When a C atom (bonded to 2 H, O and C) of intact adsorbed EtOH on adsorbate-free Ge(100) with buckled Ge-Ge dimers in a p(2×2) arrangement (0.78 nm⁻² coverage) is calculated with r2SCAN ΔSCF on r2SCAN+rVV10 geometries (remark: less sure, as electrons probably drifted into a level that the hole pulls down), the C 1s BE (vs. E_vac of the adsorbate-free surface, one-point calibration to experiment) is 291.78 eV.
We ran r2SCAN ΔSCF on r2SCAN+rVV10 geometries on a C atom (in C2H5Zn; bonded to 3 H and C) of the adsorbed product of the step ZnEt2 → ZnEt* + Et* on adsorbate-free Mo (110) facet (0.89 nm⁻² coverage) (remark: its lab check passed, but had no case like this; the product may have lower forms; a charge-transfer final state, so the main line may lie higher) and found that its C 1s BE (vs. EF, one-point calibration to experiment) is 284.33 eV.
When a C atom (bonded to 3 H and C; C-C 1.54 Å) of intact adsorbed GaEt3 on bare amorphous InGaZnO4 (coverage 0.86 per nm²) is calculated with r2SCAN ΔSCF on r2SCAN+rVV10 geometries (remark: its lab check passed, but had no case like this; one small patch, and a learned potential made the glass; partly dissociated, with a bond stretched by over 18%; at best metastable, as a reacted form is lower), the C 1s BE (vs. E_vac of the adsorbate-free surface, one-point calibration to experiment) is 290.93 eV.
When a C atom (in C2H6Si; bonded to 3 H and Si; one of 2 alike) of reacted SiMe2Cl2 (split into C2H6Si (on Ru) and 2 × Cl (on Al and Ru)) on pristine RuAl (110) facet (1.00 nm⁻² coverage) is calculated with r2SCAN ΔSCF on r2SCAN+rVV10 geometries (remark: its lab check passed, but had no case like this; other products may be lower), the C 1s BE (vs. EF, one-point calibration to experiment) is 283.44 eV.
When a C atom (in C10H24MoN3; bonded to 3 H and N; one of 2 alike) of the adsorbed product of the step Si-H* + Mo(NtBu)2(NMe2)2 → Si-Mo(NtBu)2(NMe2)* + HNMe2 on H-terminated Si(100)-(2×1) (one H per dimer atom) (0.85 nm⁻² coverage) is calculated with r2SCAN ΔSCF on r2SCAN+rVV10 geometries (remark: its lab check passed, but had no case like this; the product may have lower forms), the C 1s BE (vs. E_vac of the adsorbate-free surface, one-point calibration to experiment) is 290.64 eV.
We ran HSE06 ΔSCF on r2SCAN+rVV10 geometries on a C atom (bonded to H, N and 2 C; C-N 1.47 Å, C-C 1.52 Å) of gaseous 1,3-diisopropyltriazene (Htriaz) (isolated molecule) and found that its C 1s CEBE (vs. vacuum, calibrated to one measured line) is 291.02 eV and its C 1s chemical shift referenced to the carbon atom bonded to 4 H in the free CH4 molecule is 0.18 eV.
When a C atom (in C4H10AlO4; bonded to 2 O and 2 C) of the adsorbed product of the step O-AlMe(OiPr)* + O3 → O-AlMe(OCMe2-OOOH)* (earlier: AlMe2(OiPr) monomer binds at O-H and loses Me as CH4) on low-cristobalite SiO2 (101) facet terminated by single silanols at 4.9/nm² (0.61 nm⁻² coverage) is calculated with HSE06 ΔSCF on r2SCAN+rVV10 geometries (remark: its lab check passed, but had no case like this; the product may have lower forms), the C 1s BE (vs. E_vac of the adsorbate-free surface, one-point calibration to experiment) is 293.43 eV.
We ran HSE06 ΔSCF on r2SCAN+rVV10 geometries on a C atom (bonded to O and 2 C; C-O 1.27 Å, C-C 1.39 to 1.54 Å) of intact adsorbed hexafluoroacetylacetone (enol) on a-Al2O3 functionalized with OH at 7.2 groups/nm² (0.90 nm⁻² coverage) (remark: its lab check passed, but had no case like this; one small patch, and a learned potential made the glass; the surface is metastable, as it has a lower form; less sure, as electrons probably drifted into a level that the hole pulls down) and found that its C 1s BE (vs. E_vac of the adsorbate-free surface, one-point calibration to experiment) is 293.69 eV.
When a C atom (bonded to H and 2 C; C-C 1.39 to 1.40 Å; one of 2 alike) of gaseous trimethoxy(phenyl)silane (SiPh(OMe)3) (single molecule in vacuum) is calculated with r2SCAN ΔSCF on r2SCAN+rVV10 geometries, the C 1s CEBE (vs. vacuum, calibrated to one measured line) is 290.06 eV, the C 1s chemical shift referenced to the carbon atom bonded to 4 H in the free CH4 molecule is -0.78 eV, the C 1s BE shift, initial-state part (reference: C bonded to 4 H in gas-phase CH4) is 0.78 eV and the electronic relaxation part of the carbon 1s XPS shift, referenced to C attached to 4 H in CH4 vapour is -1.56 eV.
When a C atom (bonded to 3 H and C; one of 2 alike) of intact adsorbed acetylacetone (enol) on clean, distorted cubic TaN(100) surface (0.65 nm⁻² coverage) is calculated with r2SCAN ΔSCF on r2SCAN+rVV10 geometries (remark: its lab check passed, but had no case like this; the thin slab distorts; the surface is metastable, as it has a lower form; the slab is probably too thin, so it may be 0.4 eV off; at best metastable, as a reacted form is lower), the C 1s BE (vs. EF, one-point calibration to experiment) is 285.35 eV.
We ran r2SCAN ΔSCF on r2SCAN+rVV10 geometries on a C atom (in C6H18N3Ti; bonded to 3 H and N; C-N 1.46 Å; one of 5 alike) of the adsorbed product of the step Ti(NMe2)4 → Ti(NMe2)3* + NMe2* on adsorbate-free Ru (0001) facet (0.99 nm⁻² coverage) (remark: its lab check passed, but had no case like this; the product may have lower forms) and found that its C 1s BE (vs. EF, one-point calibration to experiment) is 285.43 eV.
When a C atom (in C6H18N3Zr; bonded to 3 H and N; C-N 1.47 Å; one of 5 alike) of reacted Zr(NMe2)4 (split into C6H18N3Zr (on O and Zr) and C2H6N (on Zr)) on clean (-111)-oriented monoclinic ZrO2 surface (0.75 nm⁻² coverage) is calculated with HSE06 ΔSCF on r2SCAN+rVV10 geometries (remark: its lab check passed, but had no case like this; other products may be lower), the C 1s BE (vs. E_vac of the adsorbate-free surface, one-point calibration to experiment) is 290.58 eV.
When a C atom (bonded to 3 H and Si; one of 2 alike) of intact adsorbed SiMe2(NMe2)2 on bare C54-TiSi2(001) (coverage 0.64 per nm²) is calculated with RPBE ΔSCF on r2SCAN+rVV10 geometries (remark: its lab check passed, but had no case like this; the thin slab distorts; the surface is metastable, as it has a lower form; the hole is probably overscreened in this small cell), the C 1s BE (vs. EF, one-point calibration to experiment) is 285.12 eV.
We ran HSE06 ΔSCF on r2SCAN+rVV10 geometries on a C atom (bonded to 3 H and C) of intact adsorbed MeCHO on a-HfO2 functionalized with OH at 6.7 groups/nm² (0.84 nm⁻² coverage) (remark: its lab check passed, but had no case like this; one small patch, and a learned potential made the glass; a bond of the surface opens) and found that its C 1s BE (vs. E_vac of the adsorbate-free surface, one-point calibration to experiment) is 289.61 eV.
We ran RPBE ΔSCF on r2SCAN+rVV10 geometries on a C atom (bonded to 3 H and C; one of 3 alike) of gaseous (tert-butylimido)tris(dimethylamido)tantalum (Ta(NtBu)(NMe2)3) (single molecule in vacuum) (remark: its lab check passed, but lacked some of these elements) and found that its C 1s CEBE (vs. vacuum, calibrated to one measured line) is 289.74 eV and its C 1s chemical shift referenced to the carbon atom bonded to 4 H in the free CH4 molecule is -1.10 eV.
We ran RPBE ΔSCF on r2SCAN+rVV10 geometries on a C atom (in C9H9O3Ru; bonded to 3 H and C) of the adsorbed product of the step Ru(dmbd)(CO)3 → C9H9O3Ru* + H* (Ru(dmbd)(CO)3 dissociates at a C-H bond of one of the diene's methyls; dmbd = 2,3-dimethylbutadiene) on adsorbate-free Pt (111) facet (0.94 nm⁻² coverage) (remark: its lab check passed, but had no case like this; the program warned about the relaxation's electronic state; the product may have lower forms) and found that its C 1s BE (vs. EF, one-point calibration to experiment) is 284.05 eV.
When a C atom (in C5O5W; bonded to O and W, and to 2 Co of the surface) of reacted W(CO)6 (split into C5O5W (on Co) and CO (on Co)) on adsorbate-free Co (0001) facet (1.19 nm⁻² coverage) is calculated with PBEsol ΔSCF on r2SCAN+rVV10 geometries (remark: its lab check passed, but had no case like this; other products may be lower), the C 1s BE (vs. EF, one-point calibration to experiment) is 285.62 eV.
We ran r2SCAN ΔSCF on r2SCAN+rVV10 geometries on a C atom (bonded to 2 H and 2 C) of gaseous trimethoxy(propyl)silane (Si(nPr)(OMe)3) (single molecule in vacuum) and found that its C 1s CEBE (vs. vacuum, calibrated to one measured line) is 290.57 eV, its C 1s chemical shift referenced to the carbon atom bonded to 4 H in the free CH4 molecule is -0.27 eV, its C 1s BE shift, initial-state part (reference: C bonded to 4 H in gas-phase CH4) is 0.62 eV and its electronic relaxation part of the carbon 1s XPS shift, referenced to C attached to 4 H in CH4 vapour is -0.89 eV.
We ran HSE06 ΔSCF on r2SCAN+rVV10 geometries on a C atom (bonded to 3 H and C; one of 4 alike) of intact adsorbed Hf(OEt)4 on (0001)-oriented β-Si3N4 with surface concentrations of 6.0 × 10¹⁴ NH2/cm² and 6.0 × 10¹⁴ NH/cm² (0.67 nm⁻² coverage) (remark: its lab check passed, but had no case like this) and found that its C 1s BE (vs. E_vac of the adsorbate-free surface, one-point calibration to experiment) is 289.19 eV.
When a C atom (bonded to 3 H and C; C-C 1.51 Å) of gaseous 4-methylamino-3-penten-2-one (Hacnac) (isolated molecule) is calculated with HSE06 ΔSCF on r2SCAN+rVV10 geometries, the C 1s CEBE (vs. vacuum, calibrated to one measured line) is 290.25 eV and the C 1s chemical shift referenced to the carbon atom bonded to 4 H in the free CH4 molecule is -0.59 eV.
When bare TiC(100) is calculated with r2SCAN ΔSCF on r2SCAN+rVV10 geometries (remark: its lab check passed, but had no case like this), the BE(C 1s, bulk interior) rel. to EF, calibrated to one expt. line is 281.57 eV.
We ran HSE06 ΔSCF on r2SCAN+rVV10 geometries on a C atom (bonded to 3 H and C; C-C 1.53 Å; one of 2 alike) of gaseous (di-sec-butylamino)silane (SiH3(NsBu2)) (single molecule in vacuum) and found that its C 1s CEBE (vs. vacuum, calibrated to one measured line) is 290.12 eV and its C 1s chemical shift referenced to the carbon atom bonded to 4 H in the free CH4 molecule is -0.72 eV.
When a C atom (in C2H5S; bonded to 2 H, C and S) of the adsorbed product of the step EtSH → SEt* + H* (EtSH dissociates at a bond to H) on bare W(110) (coverage 0.88 per nm²) is calculated with RPBE ΔSCF on r2SCAN+rVV10 geometries (remark: its lab check passed, but had no case like this; the product may have lower forms), the C 1s BE (vs. EF, one-point calibration to experiment) is 284.91 eV.
We ran RPBE ΔSCF on r2SCAN+rVV10 geometries on a C atom (bonded to 2 H and 2 C) of gaseous 1-isopropylcyclopentadiene (iPrCpH) (single molecule in vacuum) and found that its C 1s CEBE (vs. vacuum, calibrated to one measured line) is 290.56 eV and its C 1s chemical shift referenced to the carbon atom bonded to 4 H in the free CH4 molecule is -0.28 eV.